Calculated properties

CCSD(T)//ωB97X-D3(BJ) gives the gas-phase abstraction Zn(C2H5)2 + NH2 → Zn(CH3CH)(C2H5) + NH3 (remark: the same calculation in ωB97M-V missed its lab check on activation energies; its basis overbinds saddles with such heavy atoms, so the barrier is probably too low) an activation enthalpy at 298 K (from separated reactants, doublet path) of 21.1 kJ/mol.

CCSD(T)//ωB97X-D3(BJ) gives the gas-phase abstraction SiH(CH3)3 + CF3 → Si(CH3)3 + CHF3 (remark: the same calculation in ωB97M-V missed its lab check on activation energies) an activation enthalpy at 298 K (from separated reactants, doublet path) of 20.4 kJ/mol.

PW6B95-D3(BJ)//ωB97X-D3(BJ) predicts that the reaction of GeH2F2 with HF to form GeHF3 and H2 in the gas phase (remark: the same calculation in ωB97M-V missed its lab check on activation energies) has an activation enthalpy at 298 K (from separated reactants, singlet path) of 133.5 kJ/mol.

ωB97M-V//ωB97X-D3(BJ) gives the bimolecular gas-phase exchange TiHBr3 + SiH4 → TiH2Br2 + SiH3Br (remark: not checked against measurements; the saddle lies below the separated products) an activation enthalpy at 298 K (from separated reactants, singlet path) of 93.1 kJ/mol.

PW6B95-D3(BJ)//ωB97X-D3(BJ) gives the reaction of GaH(CH3)2 with H2 to form GaH2(CH3) and CH4 in the gas phase (remark: the same calculation in ωB97M-V missed its lab check on activation energies) an activation enthalpy at 298 K (from separated reactants, singlet path) of 131.1 kJ/mol.

PBE0-D3(BJ)//ωB97X-D3(BJ) predicts that the gas-phase oxygen transfer Ir(Me-amd)(CO) + N2O → IrO(Me-amd)(CO) + N2 (Me-amd: N,N'-dimethylacetamidinate) (remark: the same calculation in ωB97M-V missed its lab check on activation energies; strong spin-orbit coupling is left out; a far lower saddle may exist) has an activation enthalpy at 298 K (from separated reactants, triplet path) of 48.9 kJ/mol.

PBE0-D3(BJ)//ωB97X-D3(BJ) predicts that the gas-phase ligand exchange Ga(CH3)3 + Si(CH3)3(N(CH3)2) → Ga(N(CH3)2)(CH3)2 + Si(CH3)4 (remark: not checked against measurements) has an activation enthalpy at 298 K (from separated reactants, singlet path) of 103.9 kJ/mol.

r²SCAN-D4//ωB97X-D3(BJ) gives the reaction of GaFI2 with HI to form GaI3 and HF in the gas phase (remark: the same calculation in ωB97M-V missed its lab check on activation energies) an activation enthalpy at 298 K (from separated reactants, singlet path) of -23.6 kJ/mol.

ωB97M-V//ωB97X-D3(BJ) (ωB97X-V for some structures) gives the gas-phase oxidative addition Ru(PhEt) + H2S → RuH(PhEt)(SH) (PhEt: ethylbenzene) (remark: this method missed its lab check on activation energies) an activation enthalpy at 298 K (from separated reactants, triplet path) of -80.1 kJ/mol.

PBE0-D3(BJ)//ωB97X-D3(BJ) gives the bimolecular gas-phase exchange BBr3 + SiH2I2 → BBr2I + SiH2BrI (remark: not checked against measurements) an activation enthalpy at 298 K (from separated reactants, singlet path) of 94.6 kJ/mol.

PW6B95-D3(BJ)//ωB97X-D3(BJ) gives the gas-phase ligand exchange RhF6 + SiH3N(CH3)2 → Rh(N(CH3)2)F5 + SiH3F (remark: not checked against measurements) an activation enthalpy at 298 K (from separated reactants, quartet path) of -183.5 kJ/mol.

ωB97M-V//ωB97X-D3(BJ) gives the gas-phase reaction MoH2Cp2 + Si(NH2)4 → MoH2(NH2)Cp + Si(NH2)3(cyclo[CHCHCHCHCH]) (second reactant: a molecular model of an amino group; surface modeled: silicon nitride) (remark: not checked against measurements; the saddle lies below the separated products; another of the model's groups binds in the highest saddle, which may lie too low; a lower saddle may exist) an activation enthalpy at 298 K (from separated reactants, singlet path) of 243.9 kJ/mol.

PBE0-D3(BJ)//ωB97X-D3(BJ) gives the reaction of CrO2Cl2 with N2H4 to form CrO2(NH2NH)Cl and HCl in the gas phase (remark: the same calculation in ωB97M-V missed its lab check on activation energies) an activation enthalpy at 298 K (from separated reactants, singlet path) of 9.6 kJ/mol.

r²SCAN-D4//ωB97X-D3(BJ) gives the gas-phase abstraction Cu(P(CH3)3)(acac) + H → Cu(CH3C(O)CHC(CH2)O)(P(CH3)3) + H2 (acac: acetylacetonate) (remark: the same calculation in ωB97M-V missed its lab check on activation energies) an activation enthalpy at 298 K (from separated reactants, doublet path) of -4.5 kJ/mol.

PBE0-D3(BJ)//ωB97X-D3(BJ) predicts that the bimolecular gas-phase exchange RuOF4 + SiCl4 → RuOClF3 + SiCl3F (remark: not checked against measurements) has an activation enthalpy at 298 K (from separated reactants, singlet path) of 60.1 kJ/mol.

PBE0-D3(BJ)//ωB97X-D3(BJ) predicts that the gas-phase protolysis MoH2(EtCp)2 + N2H4 → MoH2(NH2NH)(EtCp) + EtCpH (EtCpH: 1-ethylcyclopentadiene) (remark: the same calculation in ωB97M-V missed its lab check on activation energies; the saddle lies below the separated products) has an activation enthalpy at 298 K (from separated reactants, singlet path) of 146.1 kJ/mol.

CCSD(T)//ωB97X-D3(BJ) gives gas-phase HCl activation by Pt(CH2CHCH2)2 through oxidative addition to yield PtH(CH2CHCH2)2Cl (remark: the same calculation in ωB97M-V missed its lab check on activation energies; its basis overbinds saddles with such heavy atoms, so the barrier is probably too low) an activation enthalpy at 298 K (from separated reactants, singlet path) of 87.0 kJ/mol.

r²SCAN-D4//ωB97X-D3(BJ) gives the reaction of W(CH3)6 with HCOOH to form W(HCOO)(CH3)5 and CH4 in the gas phase (remark: the same calculation in ωB97M-V missed its lab check on activation energies) an activation enthalpy at 298 K (from separated reactants, singlet path) of -2.1 kJ/mol.

ωB97M-V//ωB97X-D3(BJ) gives the bimolecular gas-phase exchange TiH3I + SiH4 → TiH4 + SiH3I (remark: not checked against measurements; the saddle lies below the separated products) an activation enthalpy at 298 K (from separated reactants, singlet path) of 77.1 kJ/mol.

ωB97M-V//ωB97X-D3(BJ) predicts that the bimolecular gas-phase exchange CoCl2 + SiH2Cl2 → CoHCl + SiHCl3 (remark: not checked against measurements; the saddle lies below the separated products) has an activation enthalpy at 298 K (from separated reactants, quartet path) of 51.7 kJ/mol.

PW6B95-D3(BJ)//ωB97X-D3(BJ) gives the gas-phase ligand exchange NbH2F3 + SiH4 → NbH3F2 + SiH3F (remark: not checked against measurements) an activation enthalpy at 298 K (from separated reactants, singlet path) of 30.9 kJ/mol.

r²SCAN-D4//ωB97X-D3(BJ) gives the gas-phase abstraction Ta(CH3)3Cl2 + H → Ta(CH2)(CH3)2Cl2 + H2 (remark: the same calculation in ωB97M-V missed its lab check on activation energies) an activation enthalpy at 298 K (from separated reactants, doublet path) of 0.1 kJ/mol.

ωB97M-V//ωB97X-D3(BJ) gives the reaction of Pt(CH3)(NH2)(CO)2 with NH3 to form Pt(NH2)2(CO)2 and CH4 in the gas phase (remark: this method missed its lab check on activation energies) an activation enthalpy at 298 K (from separated reactants, singlet path) of 211.7 kJ/mol.

r²SCAN-D4//ωB97X-D3(BJ) gives the gas-phase protolysis AlH(C2H5)2 + H2 → AlH2(C2H5) + C2H6 (remark: the same calculation in ωB97M-V missed its lab check on activation energies) an activation enthalpy at 298 K (from separated reactants, singlet path) of 81.0 kJ/mol.